DFT results

formula; case; theory; remark; reaction enthalpy at 298 K [eV]
Mo(C₆H₆)₂/SiH₃N(CH₃)₂ process 5 Mo(C₆H₆)₂ (gas) + 3 SiH₃N(CH₃)₂ (gas) -> Mo₅Si₃ (solid) + 10 C₆H₆ (gas) + 3 CH₃NCH₂ (gas) + 6 H₂ (gas); -; ωB97M(2) with measured sublimation enthalpies and rev-vdW-DF2's formation energy of the solid; the same calculation in ωB97M-V missed its lab check; -5.77
the reaction Mo(acac)3(g) + 15/16 Si2H6(g) → Mo(s) + 15/8 SiH3OC(CH3)(CHC(CH3)(O))(g) + 9/16 CH2CCHCCH(g) + 9/16 CH3CHO(g) + 27/16 HCHO(g); acac: acetylacetonate; ωB97M-V with measured sublimation enthalpies; this method missed its lab check; 3.75
the reaction Ti(CH3)Cl3(g) + 33/8 SiH2I2(g) → TiSi2(s) + 1/4 SiI3CH3(g) + 15/8 SiI4(g) + 9/4 H2(g) + 3/4 CH4(g) + 3 HCl(g); -; ωB97M-V with measured sublimation enthalpies and rev-vdW-DF2's formation energy of the solid; this method missed its lab check; 0.21
reaction Ir(MeCp)(chd)(g) + 6 NH3(g) → Ir(s) + C6H6(g) + 6 HCN(g) + 21/2 H2(g); chd: 1,3-cyclohexadiene; ωB97M-V with measured sublimation enthalpies; this method missed its lab check; 10.44
reaction Ni(dmap)2(g) + 2 SiH(CH3)3(g) → Ni(s) + 2 Si(CH3)3(OCH(CH2N(CH3)2)(CH3))(g) + H2(g); dmap: 1-dimethylamino-2-propoxide; ωB97M(2) with measured sublimation enthalpies; the same calculation in ωB97M-V missed its lab check; -1.68
reaction 1/2 [RhCl(PF3)2]2(g) + 1/2 Zn(C2H5)2(g) → Rh(s) + 1/2 ZnCl2(g) + 2 PF3(g) + 1/2 C2H4(g) + 1/2 C2H6(g); -; ωB97M-V with measured sublimation enthalpies; this method missed its lab check; -0.18
reaction MoCl5(g) + 13/6 SiH3CH3(g) → MoSi2(s) + 1/6 SiCl3CH3(g) + 2 CH4(g) + 9/2 HCl(g); -; ωB97M-V with measured sublimation enthalpies and rev-vdW-DF2's formation energy of the solid; this method missed its lab check; -3.64
reaction 5 Ti(N(CH3)2)2Cl2(g) + 19 SiH2Cl2(g) → Ti5Si3(s) + 16 SiHCl3(g) + 10 CH3NCH2(g) + 16 H2(g); -; ωB97M(2) with measured sublimation enthalpies and rev-vdW-DF2's formation energy of the solid; the same calculation in ωB97M-V missed its lab check; 12.20
reaction Sc(MeCp)3(g) + 1/3 Si3H8(g) → ScSi(s) + 3 cyclo[C(CH2)CHCHCHCH](g) + 17/6 H2(g); -; ωB97M-V with measured sublimation enthalpies and rev-vdW-DF2's formation energy of the solid; this method missed its lab check; 5.25